With LDA, we obtain for Y5SiSe5 (C2/m) (remark: doubtful: it includes the strain energy of another functional's geometry) a formation energy of -1.78 eV/atom.
Calculations on La$_3$Ba (R-3m) with MS-B86bl (remark: doubtful: it includes the strain energy of another functional's geometry) yield a formation energy of 0.11 eV/atom.
Calculations on Ni$_4$Sc$_3$Ge$_2$Si$_2$ (Immm) with optB88-vdW (remark: doubtful: it includes the strain energy of another functional's geometry) yield a formation energy of -0.80 eV/atom.
Experiment gives AlB2 (P6/mmm) a formation enthalpy of -66.94 kJ/mol, or -0.2313 eV/atom (298 K). Calculations on AlB$_2$ (P6/mmm) with r2SCAN yield a formation energy of -0.05 eV/atom.
Calculations on PdPt$_4$Ti$_5$ (P4/mmm) with HSE06 (remark: doubtful: it includes the strain energy of another functional's geometry) yield a formation energy of -0.91 eV/atom.
With rVV10, we obtain for a sheet of Hf2SeTe3 (Pm) (1 layer) a formation energy of -0.77 eV/atom.
Calculations on SnCs$_2$Cl$_2$At$_2$ (I4/mmm) with r2SCAN yield a formation energy of -1.60 eV/atom.
With optPBE-vdW, we obtain for BaLuAuTe3 (Cmcm) a formation energy of -1.22 eV/atom.
With r2SCAN, we obtain for Ca2TiPb3O10 (P-1) a formation energy of -2.01 eV/atom.
With LDA, we obtain for NiCuO$_2$ (I4$_1$22) (remark: doubtful: it includes the strain energy of another functional's geometry) a formation energy of -0.93 eV/atom.
Calculations on Cu$_2$Ag$_7$ (R-3) with PBEsol yield a formation energy of 0.07 eV/atom.
Calculations on PdTa2S4TeSe (Cm) with MACE-MPA-0 (machine-learned potential) (remark: doubtful: it includes the strain energy of another functional's geometry) yield a formation energy of -0.73 eV/atom.
Calculations on NiCu2AgAl (Pm) with WC yield a formation energy of 0.09 eV/atom.
With SevenNet-l3i5 (machine-learned potential), we obtain for In$_6$Co$_4$Ca (I-42m) a formation energy of -0.10 eV/atom.
Calculations on Rh$_3$CoNb$_4$ (Fmm2) with HSE06 (remark: doubtful: it includes the strain energy of another functional's geometry) yield a formation energy of -0.31 eV/atom.
With r2SCAN+SOC, we obtain for PbCs$_2$Cl$_2$Br$_2$ (I4/mmm) (remark: doubtful: it includes the strain energy of another functional's geometry) a formation energy of -1.81 eV/atom.
Calculations on Zn$_2$CaCs$_2$Se$_2$S$_2$ (C2/m) with r2SCAN+SOC yield a formation energy of -1.44 eV/atom.
Calculations on Ga$_2$AuAgZrMg$_2$ (P2/m) with vdW-DF3-opt2 (remark: doubtful: it includes the strain energy of another functional's geometry) yield a formation energy of -0.36 eV/atom.
With MACE-MPA-0 (machine-learned potential), we obtain for BiTeO$_3$I (P2$_1$/c) (remark: doubtful: it includes the strain energy of another functional's geometry) a formation energy of -1.17 eV/atom.
In experiments on CaGeO3 (triclinic, P-1), the formation enthalpy is -1285.3 kJ/mol (298 K). Calculations on CaGeO$_3$ (I4/mcm) with PBEsol yield a formation energy of -2.35 eV/atom.
Calculations on Al$_5$InPAs$_5$ (Cm) with r2SCAN yield a formation energy of -0.60 eV/atom.
Calculations on BiSb$_3$O$_2$S$_4$ (Cm) with r2SCAN yield a formation energy of -0.63 eV/atom.
Calculations on BaNiO3 (P63mc) with HSE06 (remark: doubtful: it includes the strain energy of another functional's geometry) yield a formation energy of -1.77 eV/atom.
With LDA, we obtain for AlBiB$_2$O$_6$ (C2) (remark: doubtful: it includes the strain energy of another functional's geometry) a formation energy of -2.54 eV/atom.